Task: estimate the r²SCAN+rVV10 result for wurtzite HgS (P63mc).
Answer: nearest-neighbour bond length d(Hg–S) 2.55 angstrom

Task: estimate the r²SCAN result for Ir2PdZn6 (P-31m).
Answer: Zn–Zn nearest-neighbor distance 2.39 angstrom, nearest-neighbour bond length d(Ir–Zn) 2.68 angstrom and nearest-neighbour bond length d(Pd–Zn) 2.69 angstrom

Q: What does r²SCAN+U give for CdNi(SO4)2 (P-3m1)?
A: The nearest-neighbour bond length d(S–O) is 1.45 angstrom, the nearest-neighbour bond length d(Ni–O) is 2.05 angstrom and the nearest-neighbour bond length d(Cd–O) is 2.40 angstrom.

Task: estimate the r²SCAN result for Li$_4$SnO$_4$ (Cmcm).
Answer: nearest-neighbour bond length d(Li–O) 1.92 angstrom and nearest-neighbour bond length d(Sn–O) 1.97 angstrom

Task: estimate the r²SCAN+U result for La3Fe2Cr2CmO12 (Pmm2).
Answer: nearest-neighbour bond length d(Cr–O) 1.94 angstrom, nearest-neighbour bond length d(Fe–O) 1.97 angstrom, minimum Cm–O interatomic distance 2.47 angstrom and nearest-neighbour bond length d(La–O) 2.49 angstrom

Task: estimate the r²SCAN+rVV10 result for C14H10Cl4 (P21).
Answer: nearest-neighbour bond length d(C–H) 1.08 angstrom, C–C nearest-neighbor distance 1.39 angstrom and nearest-neighbour bond length d(C–Cl) 1.74 angstrom

Q: What does r²SCAN+U+rVV10 give for MnSn2O2Br2 (C2/m)?
A: The nearest-neighbour bond length d(Mn–O) is 2.11 angstrom, the nearest-neighbour bond length d(Sn–O) is 2.18 angstrom and the nearest-neighbour bond length d(Mn–Br) is 2.70 angstrom.

Q: What does r²SCAN+U give for Li2MnP4O12 (Pnma)?
A: The nearest-neighbour bond length d(P–O) is 1.47 angstrom, the nearest-neighbour bond length d(Li–O) is 1.99 angstrom and the nearest-neighbour bond length d(Mn–O) is 2.08 angstrom.

Q: What does r²SCAN give for TiNbMn (Imma)?
A: The nearest-neighbour bond length d(Nb–Mn) is 2.56 angstrom and the nearest-neighbour bond length d(Ti–Mn) is 2.92 angstrom.

Task: estimate the r²SCAN result for BaBiO$_3$ (Imma).
Answer: nearest-neighbour bond length d(Bi–O) 2.20 angstrom and nearest-neighbour bond length d(Ba–O) 2.71 angstrom

Task: estimate the r²SCAN result for ZrFeGa (Imma).
Answer: Fe–Fe nearest-neighbor distance 2.54 angstrom, nearest-neighbour bond length d(Fe–Ga) 2.56 angstrom and nearest-neighbour bond length d(Zr–Fe) 2.94 angstrom

Task: estimate the r²SCAN result for ordered ScZr$_{0.5}$Ti$_{0.5}$N$_2$ (P2/m).
Answer: nearest-neighbour bond length d(Ti–N) 2.19 angstrom, nearest-neighbour bond length d(Sc–N) 2.22 angstrom and nearest-neighbour bond length d(Zr–N) 2.23 angstrom

Q: What does r²SCAN give for CsNiPu$_2$S$_4$ (Cmcm)?
A: The nearest-neighbour bond length d(Ni–S) is 2.29 angstrom, the nearest-neighbour bond length d(Pu–S) is 2.73 angstrom and the nearest-neighbour bond length d(Cs–S) is 3.43 angstrom.

Q: What does r²SCAN+U give for MgNiP4O12 (C2/c)?
A: The nearest-neighbour bond length d(P–O) is 1.47 angstrom, the nearest-neighbour bond length d(Mg–O) is 1.99 angstrom and the nearest-neighbour bond length d(Ni–O) is 2.01 angstrom.

Q: What does r²SCAN give for Ag$_3$CrTi$_3$S$_8$ (R$\bar{3}$m)?
A: The nearest-neighbour bond length d(Cr–S) is 2.42 angstrom, the nearest-neighbour bond length d(Ti–S) is 2.46 angstrom and the nearest-neighbour bond length d(Ag–S) is 2.77 angstrom.

Task: estimate the r²SCAN+rVV10 result for K$_2$In$_3$Cl$_8$ (C2/m).
Answer: nearest-neighbour bond length d(In–Cl) 2.48 angstrom and nearest-neighbour bond length d(K–Cl) 3.03 angstrom